When CaHf2O5 (Cmcm) (+1.5% biaxial strain in the (001) plane) is calculated with r2SCAN, the lattice constant a is 4.001 Å, the b lattice parameter is 10.86 Å, the c-axis lattice parameter is 10.78 Å, the mass density is 6.763 g/cm³, the mean nearest-neighbor separation is 2.061 Å and the min. Hf–1NN distance is 1.982 Å.